formula & symmetry & method & result \\
\hline
BaPtGa$_6$ & P4/mmm & r2SCAN meta-GGA & theoretical band gap 0.00 eV \\
Ca$_2$Rh$_5$B$_2$Sb & P4/mbm & r2SCAN meta-GGA & bare plasma frequency ω$_{pl}$ 2.76 eV; root mean square (RMS) electron velocity on the Fermi surface 3.17 ×10⁵ m/s; λ × ρ$_0$ 25.0 ×10⁻¹⁶ Ω m²; lowest plasma frequency ω$_p$ 2.48 eV; Drude plasma energy (maximum over directions) 3.25 eV; ρ × λ (best axis) 16.6 ×10⁻¹⁶ Ω m² \\